Simulation summary

Q: What does r2SCAN+rVV10 give for WAl₂O₆ (#162)?
A: The net moment is 0.00 μB per atom.

Task: estimate the r²SCAN result for Ce2N2BrCl (P4mm).
Answer: net moment 0.00 μB per atom

Task: estimate the r²SCAN result for bismuth(III) phosphate (BiPO₄) (#63).
Answer: net moment 0.00 μB per atom

Task: estimate the r²SCAN result for PtRu₂SiP (#156).
Answer: net moment 0.00 μB per atom

Q: What does GGA-PBE give for Ca3SbO (Pm-3m)?
A: The net moment is 0.00 μB per atom.

Q: What does r²SCAN give for Ga₂NaF₇ (#5)?
A: The net moment is 0.00 μB per atom.

Q: What does r²SCAN give for InPd₅P (#123)?
A: The net moment is 0.00 μB per atom.

Q: What does r²SCAN give for Re₂SrP₂ (#139)?
A: The net moment is 0.00 μB per atom.

Task: estimate the GGA-PBE result for A15 PtV₃ (#223).
Answer: net moment 0.00 μB per atom

Task: estimate the LDA result for PTO (PbTiO₃) (#99).
Answer: net moment 0.00 μB per atom

Q: What does r²SCAN give for Ba3Ca2Si2N6 (C2/c)?
A: The net moment is 0.00 μB per atom.

Q: What does r2SCAN+rVV10 give for CaCuSb (P63/mmc)?
A: The net moment is 0.00 μB per atom.